DFT results

PET-OMat-S (machine-learned potential) predicts that PbZn3SSe3 (Cm, #8) has a V/N of 25.7 A^3/atom.